Formula & Space group & Case & Theory & Surface formation energy [J m-2] \\
\hline
cobalt palladium silicide CoPdSi$_{2}$ & P2$_{1}$ & (100) face, 4.6 Å thin film & PBEsol & 1.21 \\